Simulation summary

| formula | symmetry | system | theory | remark | result |
|---|---|---|---|---|---|
| amorphous In-Ga-O with In:Ga = 1:5 | - | O atom (bonded to 2 In and 2 Ga; to 1 In and 2 Ga without the defect; 3.03 Å from the defect) at interstitial H (charge -1; as H on metal; nearest metals Ga at 1.5 Å, In at 2.3 Å, Ga at 2.3 Å, Ga at 3.5 Å and Ga at 3.5 Å) | LAK on r²SCAN geometries | such values missed their lab check; a learned potential made the glass; usually not the lowest form at this charge; includes a lasting rearrangement of the glass | quadrupole coupling C_Q of ¹⁷O -4.75 MHz |
| clean Si(111) 2×2, adatom/rest-atom reconstructed | - | surface Si atom (bonded to 3 Si, and to C of the adsorbate; 1.1 Å below the adsorbate-free surface's top heavy atom) beside intact adsorbed acetic acid, coverage 0.65 per nm² | r²SCAN on r²SCAN+rVV10 geometries | the real surface's full reconstruction is left out; at best metastable, as a reacted form is lower; a bond of the surface opens | Bader charge of Si (ground state) 0.66 e; Bader charge of Si (with the core hole, counting its charge) -0.87 e |
| bilayer of SnSSe (S-Sn-Se from the bottom) on SnSSe (Se-Sn-S from the bottom) with its upper layer shifted 5/6 of the cell's long diagonal from AcB BaC stacking | - | sites lettered from the bottom, anions in capitals, AcB CbA is at 1/3 | r²SCAN+rVV10 | not checked against measurements | energy relative to AcB CbA stacking 43.00 meV per unit cell; interlayer spacing between the facing atomic planes 3.465 Å |
| ordered Hf₀.₅Zr₀.₅O₂ | Pc | substitutional Rh impurity at the Hf site, polar orthorhombic phase, Hf and Zr in alternate (001) planes, charge +1, spin 1, about C1 symmetry, nucleus: O with 1 Rh at 1.95 Å, 1 Hf at 2.07 Å and 1 Zr at 2.22 Å, 1.95 Å from the atom with the most spin | HSE06 | - | net p spin on the atom (in its PAW sphere) 0.036 electrons |
| a free-standing (-111) film of 6 cation layers cut from monoclinic (P21/c) ZrO2 | - | 2×1 cell, bare, doped with 2 Y for Zr and 1 O vacancy per 89 Å² cell, dopants in the outermost cation layer | r²SCAN+rVV10 | not checked against measurements; the k-mesh can miss a band edge | ionisation energy (face near the dopants) 6.37 eV; ionisation energy (far face) 6.85 eV; electron affinity (face near the dopants) 2.48 eV; electron affinity (far face) 2.96 eV; computed band gap (counting any surface states) 3.89 eV |
| Ta (elemental tantalum) | Im3̄m | Br at a vacancy trap site | RPBE on rescaled r²SCAN geometries | not checked against measurements | log10 of the vacancies per host atom needed to trap half of the Br (100 °C) -65.9; log10 of the vacancies per host atom needed to trap half of the Br (400 °C) -37.3; log10 of the vacancies per host atom needed to trap half of the Br (800 °C) -24.1 |
| amorphous Ga-Zn oxide (Ga:Zn = 1:2) | - | O atom (bonded to 1 Ga and 3 Zn; 3.53 Å from the defect) at an O vacancy (charge 0; the missing O was bonded to 1 Ga and 2 Zn; nearest metals Ga at 1.5 Å, Zn at 1.5 Å, Zn at 2.1 Å, Ga at 3.2 Å and Zn at 3.4 Å) | LAK on r²SCAN geometries | such values missed their lab check; a learned potential made the glass | quadrupole coupling C_Q of ¹⁷O 3.34 MHz |
| C | Fd-3m | Se migration by the vacancy mechanism, path: the lowest for long-range travel, on C's site, paired with a vacancy of C, charge 0 | PBEsol | depends on the cell's size; a rival form or path lies close; the same calculation in r2SCAN missed its lab check | migration volume (positive if pressure raises the barrier) 4.4 Å³; slope of the migration barrier with tensile biaxial strain in the (001) plane (minimum over orientations) -457 meV/%; slope of the migration barrier with tensile biaxial strain in the (001) plane (maximum over orientations) 65 meV/%; slope of the migration barrier with tensile strain under uniaxial stress along [110] (minimum over orientations) -309 meV/%; slope of the migration barrier with tensile strain under uniaxial stress along [110] (maximum over orientations) 242 meV/% |